Crystal & Symmetry & System & Functional & Result \\
\hline
Cu$_4$ZrTe$_4$ & P$\bar{4}$3m & temperature: 300 & Boltzmann equation in PET-MAD, on a structure that the potential relaxed and DFT didn't & average lattice thermal conductivity at 300 K from the Boltzmann transport equation with a machine-learned potential 3.72 W/m-K; lattice thermal conductivity along the most conductive direction at 300 K from the Boltzmann transport equation with a machine-learned potential 3.72 W/m-K; LTC in the most thermally resistive direction at 300 K from the phonon Boltzmann equation with MLIP force constants 3.72 W/m-K; ratio of largest to smallest principal lattice thermal conductivity at 300 K from the phonon Boltzmann equation with a machine-learnt potential 1.00; direction-averaged LTC in the isotopically pure limit at 300 K (MLP-based phonon BTE) 3.75 W/m-K; average phonon broadening relative to mode frequency at 300 K from the BTE with a machine-learning force field 3.00 % \\
CsSH & I4/m & - & G₀W₀@r²SCAN (with r²SCAN's spin-orbit coupling added) & calculated smallest direct gap from G0W0 with spin-orbit coupling 6.03 eV; calculated G0W0+SOC direct–fundamental gap difference 0.00 eV \\